First-principles data

DFT (LDA) predicts that a (111) superlattice of perovskite SrTiO3 and BaTiO3 (1 and 3 cation planes in turn, stress-free, space group R3m, pseudocubic axes a ≤ b ≤ c, single domain at 0 K and fixed strain) (remark: the same calculation in r2SCAN+rVV10 missed its lab check; functionals disagree over twofold along one direction; the cell is polar, so this may be a frozen ferroelectric's response; omits the quantum motion that keeps real SrTiO3 non-polar) has a lowest principal static dielectric constant of 84.2, a principal static dielectric constant ε_2 (ε_1 ≤ ε_2 ≤ ε_3) of 182 and a largest principal static dielectric constant of 201.
DFT (LDA) predicts that rutile-phase TiO₂ containing 1 Sr in place of Ti and 1 vacant O site per 16 formula units (lowest arrangement found, stress-free, space group Cm, the ideal rutile cell's axes a ≤ b, single domain at 0 K and fixed strain) (remark: the same calculation in r2SCAN+rVV10 missed its lab check; the rutile cell is partly reconstructed; the rutile cell can't hold a distortion that may lower it; the cell is polar, so this may be a frozen ferroelectric's response; undoped rutile TiO2 comes out much too soft) has a lowest principal static dielectric constant of 74.0, a principal static dielectric constant ε_2 (ε_1 ≤ ε_2 ≤ ε_3) of 109 and a largest principal static dielectric constant of 217.